Computed values

With r²SCAN, we obtain for CuInO₂ in R3m, rhombohedral (+1.5% uniaxial strain parallel to [112̄0]) (remark: doubtful: the gap is so narrow that the bands may be crossed or inverted) a calculated minimum direct energy gap of 0.227 eV.

With GGA-PBE, we obtain for RhPtCu₆ in P6̄m2, hexagonal a formation energy from the elements of -0.03 eV/atom.

With PET-OMat-S (machine-learned potential), we obtain for Al₅NP₃As in Imm2, orthorhombic (remark: without LO-TO splitting) a highest Γ-point phonon frequency of 510 cm⁻¹.

Calculations on HfTiO₄ in I4̄m2, tetragonal (-0.8% equibiaxial strain in (001)) with revPBE yield an atomic volume of 13.2 Å^3/atom.

With MACE-MPA-0 (machine-learned potential), we obtain for RuAl₂ in I4/mmm, tetragonal (-1% uniaxial strain parallel to [100]) an energy relative to the unstrained structure of 0.905 meV atom⁻¹ and a uniaxial stress (+ tensile, − compressive) of -2.138 GPa.

With r2SCAN+D3(BJ), we obtain for a nanosheet of ZrSnTe₄ (-0.8% equibiaxial in-plane strain) an electronic DOS in a window of about ±0.2 eV centered on the Fermi energy of 0.247 states/eV per atom, an energy relative to the unstrained structure of 1.030 meV atom⁻¹ and an average in-plane stress (tensile positive) of -0.497 N/m.

Calculations on a nanosheet of ReSSe with GGA-PBE yield an E_vac − E_F of 4.28 eV.

Calculations on CaZnSn2 in P4/mmm with GGA-PBE yield a lattice parameter a of 4.636 Å, a unit cell dimension c of 4.570 Å, a ρ_calc of 5.797 g cm⁻³ and an avg. NN distance r_NN of 3.255 Å.